BrCuO$_2$ (#166) by GGA-PBEsol -> V/N 13 Å³ per atom
VCoNi2Si5 (Imm2), (010) surface, 7.6 Å film by DFT-LDA -> computed energy gap 0.0 eV
SiW (#129), (110) slab, thickness t = 11.2 Å by HISS -> near-Fermi-level density of states (DOS, window half-width ≈ 0.2 eV) 0.277 states/eV per atom
AgBaBiSe$_3$ (#11), (010) slab, thickness t = 8.5 Å by SCAN+rVV10 -> VBM depth below vacuum 5.0 eV